Within DFT-PBE, hexagonal Ru3LaGeSi (P-6c2) (remark: doubtful: it includes the strain energy of another functional's geometry) is found to have an E_form of -0.5 eV/atom. 1T-GeS2 (P-3m1) was studied in PBE+D3(BJ), where its E_form equals -0.3 eV/atom. Measurements on GeS2 (phase not stated) find a formation enthalpy of -125.4 kJ/mol, or -0.4332 eV/atom (298 K).